According to r²SCAN, La8Hg2Ag [#12] has a Hg-site bond length averaged over the 7 nearest neighbours of 3.274 angstrom.